DFT results

At the DFT (r2SCAN) level, CoCuAl2 (space group P4/mmm) shows a density of 6.03 g/cm³, an energy above competing phases of -9 meV/atom, a cohesive energy of 4.35 eV/atom and a states at Fermi level of 0.24 per eV per atom.
At the DFT (r2SCAN) level, Ag3Si4H4I3 (space group P-1) shows a density of 3.71 g/cm³, an energy above competing phases of 26 meV/atom and a cohesive energy of 2.99 eV/atom.